Calculated properties

| compound | space group | functional | me* [m₀] |
|---|---|---|---|
| MgMnSb2S4Br2 | C2/m | r2SCAN+rVV10 | 0.56 |
| Rb2Al2P2S9 | Pmn21 | r2SCAN+rVV10 | 1.50 |
| cesium tin bromide Cs3Sn2Br7 | I4/mmm | r2SCAN+rVV10 | 0.26 |
| C20H11Br2NO2 | P-1 | r2SCAN+rVV10 | 6.80 |
| aluminum chloride AlCl3 | C2/m | r2SCAN+rVV10 | 1.10 |
| NiFeNbO4F2 | Pm | r2SCAN+U | 29.00 |
| potassium vanadium fluoride K5V3F14 | Cccm | r2SCAN+U | 50.00 |
| Ca(SCN)2·2H2O | Pnma | r2SCAN+rVV10 | 2.70 |
| calcium nickel oxide CaNiO3 | P63/mmc | r2SCAN+U | 1.50 |
| actinium nickel rhenium oxide AcNiReO6 | P312 | r2SCAN+U | 1.10 |
| rubidium strontium thulium bromide RbSrTmBr6 | P-31c | r2SCAN+rVV10 | 4.30 |
| sodium iridium chloride NaIrCl6 | C2/c | r2SCAN+rVV10 | 4.60 |
| Rb2OsCl6 | I4/mmm | r2SCAN+rVV10 | 16.00 |
| Ra2CdPoO6 | Fm-3m | r²SCAN | 0.15 |
| C26H40P2 | P-1 | r2SCAN+rVV10 | 4.20 |
| ZrTiIr2Sb2 | Pm | r²SCAN | 0.72 |
| RbVOF3 | Pbam | r2SCAN+U | 9.40 |
| sodium yttrium neptunium sulfide Na3YNp2S6 | C2/m | r²SCAN | 0.42 |
| CsNiAsO4 | R-3 | r2SCAN+U | 0.44 |
| (NH4)2MoCl6 | C2/m | r2SCAN+U+rVV10 | 1.60 |
| C12H12Br2CdN2 | C2/c | r2SCAN+rVV10 | 9.40 |
| C16H12N4S2 | P-1 | r2SCAN+rVV10 | 2.30 |
| Sr2SeAt2 | P-3m1 | r2SCAN+rVV10 | 0.58 |
| yttrium silver selenide YAgSe2 | P212121 | r²SCAN | 0.98 |
| GeSi2As3 | C2/m | r2SCAN+rVV10 | 0.36 |
| BaZn2(PO4)2 | P21/c | r²SCAN | 0.51 |
| AsOBr | C2 | r2SCAN+rVV10 | 0.62 |
| rubidium holmium cadmium bromide RbHoCdBr6 | P-31c | r2SCAN+rVV10 | 0.86 |
| gold iridium sulfide AuIrS2 | C2/c | r²SCAN | 0.37 |
| C13H15NO6 | P-1 | r2SCAN+rVV10 | 17.00 |
| sodium bismuth cadmium fluoride NaBiCd2F8 | I4/mmm | r²SCAN | 0.87 |
| cesium lead mercury oxide Cs2PbHgO4 | C2 | r²SCAN | 0.60 |